Q: What does r2SCAN, for the best-conducting or the mean polarisation give for palladium gallium telluride (Pd2GaTe) (space group Pmmn) (remark: above a zero of ε1 at 2.49 eV that is too damped to count)?
A: The energy ħω_pl of the lowest plasma resonance (highest-conductivity or mean polarisation) is 16.15 eV.

Task: estimate the r2SCAN, for the best-conducting or the mean polarisation result for NiGaSn intermetallic (space group F-43m) (remark: above a zero of ε1 at 1.74 eV that is too damped to count).
Answer: energy ħω_pl of the lowest plasma resonance (highest-conductivity or mean polarisation) 14.93 eV

Q: What does r2SCAN, for the best-conducting or the mean polarisation give for FeCo7 intermetallic (space group Im-3m) (remark: above a zero of ε1 at 2.00 eV that is too damped to count)?
A: The energy ħω_pl of the lowest plasma resonance (highest-conductivity or mean polarisation) is 15.41 eV.

Task: estimate the r2SCAN, for the best-conducting or the mean polarisation result for C3N4Ti8 (space group R-3m) (remark: above a zero of ε1 at 2.18 eV that is too damped to count).
Answer: energy ħω_pl of the lowest plasma resonance (highest-conductivity or mean polarisation) 12.81 eV

Q: What does PBEsol, for the best-conducting or the mean polarisation give for La2YIr intermetallic (space group Pnma) (wavelength: 633, thickness: 10)?
A: The energy ħω_pl of the lowest plasma resonance (highest-conductivity or mean polarisation) is 11.10 eV.

Task: estimate the r2SCAN, for the best-conducting or the mean polarisation result for TiV2Mn intermetallic (space group Immm) (remark: above a zero of ε1 at 1.32 eV that is too damped to count).
Answer: energy ħω_pl of the lowest plasma resonance (highest-conductivity or mean polarisation) 10.50 eV

Task: estimate the r2SCAN, for the best-conducting or the mean polarisation result for Cu3Be (space group P4/mmm) (remark: above a zero of ε1 at 3.92 eV that is too damped to count).
Answer: energy ħω_pl of the lowest plasma resonance (highest-conductivity or mean polarisation) 14.57 eV

Task: estimate the r2SCAN, for the best-conducting or the mean polarisation result for Fe5Al6 intermetallic (space group Immm) (remark: above a zero of ε1 at 1.74 eV that is too damped to count).
Answer: energy ħω_pl of the lowest plasma resonance (highest-conductivity or mean polarisation) 18.14 eV

Task: estimate the r2SCAN, for the best-conducting or the mean polarisation result for hafnium carbide (Hf4C3) (space group C2/m) (wavelength: 633, thickness: 10) (remark: above a zero of ε1 at 1.07 eV that is too damped to count).
Answer: energy ħω_pl of the lowest plasma resonance (highest-conductivity or mean polarisation) 17.91 eV

Q: What does r2SCAN, for the best-conducting or the mean polarisation give for nickel indium arsenide (Ni5InAs) (space group P4/mmm) (remark: above a zero of ε1 at 0.34 eV that is too damped to count)?
A: The energy ħω_pl of the lowest plasma resonance (highest-conductivity or mean polarisation) is 14.90 eV.

Task: estimate the r2SCAN, for the best-conducting or the mean polarisation result for vanadium carbide (V5C2) (space group C2/c) (remark: above a zero of ε1 at 0.21 eV that is too damped to count).
Answer: energy ħω_pl of the lowest plasma resonance (highest-conductivity or mean polarisation) 13.03 eV

Task: estimate the r2SCAN+rVV10, for the best-conducting or the mean polarisation result for lead yttrium oxide (PbY2O2) (space group I4/mmm).
Answer: energy ħω_pl of the lowest plasma resonance (highest-conductivity or mean polarisation) 2.34 eV